- cubic Cd₃ZnS₄ in P-43m, cubic: TPSS ΔH_mix relative to ZnS (F-43m) and CdS (F-43m) 10.84 meV atom⁻¹